Simulation summary

| Crystal | Symmetry | Case | Functional | Remark | Result |
|---|---|---|---|---|---|
| wurtzite gallium mononitride | - | gallium-on-nitrogen antisite defect (Ga_N), charge +2, spin 1, about C3v symmetry, nucleus: N with 4 Ga at 1.89 to 2.00 Å, 3.15 Å from the atom with the most spin, mean of 3 alike | PBEsol on HSE06 geometries | - | isotropic ¹⁴N hfcc 1.39 MHz; ¹⁴N dipolar HFCC A_dip (A∥ = A_iso + 2A_dip) 0.30 MHz; quadrupolar coupling constant CQ for nitrogen-14 -0.63 MHz; integrated spin magnetization in the atom's Voronoi volume 0.014 electrons |
| P-4m2 Si3Ge with 2.08% of the Si atoms replaced by P (7.5×10²⁰ cm⁻³) | - | ordered alloy, periodic array of neutral dopants, site beside 4 Si, at the undoped r2SCAN lattice, site symmetry -42m, no spin-orbit coupling | HSE06 on r2SCAN geometries | this method missed its lab check; another form is close in energy, and other methods may prefer it; the sampled k-points may miss some valleys | EF − EV 1.275 eV; optical (conductivity) effective mass of electrons 0.439 m_0; unscreened Drude plasma energy 1.54 eV |
| gas-phase reaction HfF4(PH3) → HfF4 + PH3 | - | - | PBE0-D3(BJ) | not checked against measurements | bond dissociation enthalpy at 298 K 40.7 kJ mol⁻¹; reaction entropy ΔSr (298 K, 1 bar) 123 J/(mol K) |
| clean copper (111) surface | - | reaction Ru(EtCp)2 → Ru(EtCp)* + EtCp* (Ru(EtCp)2 = bis(ethylcyclopentadienyl)ruthenium) at a full inhibitor layer of butylamine (bound by BuNH2 → C4H10N* + ½ H2; 6.1 per nm²), less one molecule per cell,, A = 1.48 nm², P = 10 Pa | transition-state theory on r2SCAN+rVV10 | not checked against measurements; from a constrained structure, not a true saddle; the final products' energy is unknown; the inhibitors move aside, over an unknown barrier; with estimated vibrations | log10 of the net turnover frequency in s⁻¹ at 150 °C, neglecting competing reactions -65.0; log10 of the net turnover frequency in s⁻¹ at 250 °C, neglecting competing reactions -52.7; log10 of the net turnover frequency in s⁻¹ at 350 °C, neglecting competing reactions -44.3 |
| cobalt monoaluminide | Pm-3m | freestanding [100]-oriented nanowire, 0.96 nm in diameter,, Al9Co9 per period, 18 atoms in total | PBEsol | this method missed its lab check on elements' work functions | workfunction ϕ 4.38 eV |
| wurtzite AlN with Gd on 33.3% of the cation sites | - | (0001) film at +3% biaxial strain, one quasi-random Al32Gd16N48 cell | r2SCAN+rVV10 | not checked against measurements | lattice parameter a 3.450 angstrom; c-axis lattice parameter 5.083 angstrom |
| the Σ25 (430)[001] symmetric tilt grain boundary in diamond-cubic Ge | - | - | r2SCAN | from thin grains and few k-points, so it can be tenths of an eV off; may depend on the cell's size | highest occupied level relative to the bulk VBM 0.08 eV; lowest empty level referenced to the bulk CBM -0.26 eV |
| wurtzite AlN with Sb on 16.7% of the cation sites | - | stress-free, one quasi-random Al40Sb8N48 cell | r2SCAN+rVV10 | - | ε⊥(0) relative to c at fixed strain 14.95; ε33^S (static) 18.22 |
| diamond cubic elemental silicon | - | tellurium-boron pair (Te_Si–B_Si), charge +1, C3v symmetry, local vibrational mode: the only one, 2-fold degenerate | r2SCAN | - | harmonic frequency 639 cm⁻¹; harmonic mode frequency ω (64-site supercell, Brillouin zone sampled at one point) 645 cm⁻¹; harmonic LVM frequency for ¹⁰B instead of ¹¹B at the defect B site 664 cm⁻¹ |
| a-SiO2 (4.1 OH/nm²) | - | MoCl5 adsorbed on a full inhibitor layer of butylphosphonic acid (bound by BuPO3H2 + OH* → PC4H10O3* + H2O; 3.4 per nm²), less one molecule per cell,, simulation cell cross-section 1.45 nm² | transition-state theory on rev-vdW-DF2//r2SCAN+rVV10 | not checked against measurements; one patch of a glass that a learned potential made; the slab has a lower form; with estimated vibrations | molecular desorption activation energy from the local Arrhenius slope at 400 °C 1.47 eV; log10(k_des/s⁻¹) for molecular desorption at 250 °C 3.4; log10(k_des/s⁻¹) for molecular desorption at 400 °C 6.6; log10(k_des/s⁻¹) for molecular desorption at 550 °C 8.6 |
| clean (100) surface of tungsten | - | one impact of a neutral 15 eV He atom, perpendicular impact on a slab at 0 K, lateral offsets of 0.70 Å from an uppermost W and 1.57 Å from W lying 1.5 Å below the top, depth positive below the highest host atom | r2SCAN molecular dynamics | one trajectory, not a mean | projectile depth position (t = 0.5 fs) -3.42 angstrom; projectile depth position (t = 2.9 fs) -2.77 angstrom; projectile depth position (t = 5.3 fs) -2.12 angstrom; projectile depth position (t = 7.8 fs) -1.47 angstrom; projectile depth position (t = 11.1 fs) -0.83 angstrom; projectile depth position (t = 14 fs) -0.78 angstrom |
| hydroxylated tetragonal SrTiO3(001), SrO-ended, with 3.3 OH that bridge two Sr and 3.3 lattice OH per nm² | - | surface Ti atom (bonded to 6 O; 3.5 Å below the surface's top heavy atom; one of 4 alike) | r2SCAN ΔSCF on r2SCAN+rVV10 geometries | its lab check passed, but had no case like this; the real surface's full reconstruction is left out; the surface is metastable, as it has a lower form; its calibration, in a metal, may not carry over; less sure for a transition metal in a compound | Ti 2p3/2 binding energy (referenced to the vacuum level, calibrated to one measured line) 460.21 eV |
| N-substituted o-ZrO2 (Pca2₁, polar) with N on 6.25% of anion sites and compensating vacancies on 3.12% of O sites | - | Zr32O58N4 supercell, cell shape and volume relaxed to zero stress | r2SCAN+rVV10 | not checked against measurements; the polar phase is strongly distorted; a more distorted form of the stress-free polar phase is lower | lattice parameter a 5.221 angstrom; lattice parameter b 5.086 angstrom; c-axis lattice parameter 5.110 angstrom |
| gas-phase ion-pair formation e⁻ + MgCp2 → MgCp⁺ + Cp⁻ + e⁻ | - | - | PBE0-D3(BJ)//ωB97X-D3(BJ) | not checked against measurements | thermodynamic threshold energy at 0 K 8.22 eV |
| an isolated pair of neutral K and Fe atoms | - | lowest electronic state found, relative to the separate atoms | scalar-relativistic Hartree-Fock | not checked against measurements | energy relative to the separated atoms at R = 0.2 Å 9379.2 eV; energy relative to the separated atoms at R = 0.25 Å 5854.8 eV; energy relative to the separated atoms at R = 0.3 Å 3807.1 eV; energy relative to the separated atoms at R = 0.35 Å 2549.7 eV; energy relative to the separated atoms at R = 0.4 Å 1773.5 eV; energy relative to the separated atoms at R = 0.45 Å 1281.7 eV |
| zinc-blende boron monophosphide | - | tin dopant on a phosphorus site (Sn_P), charge state -1 | r2SCAN + T-matrix | not checked against measurements | phonon-scattering resonance frequency f_res 4.3 THz |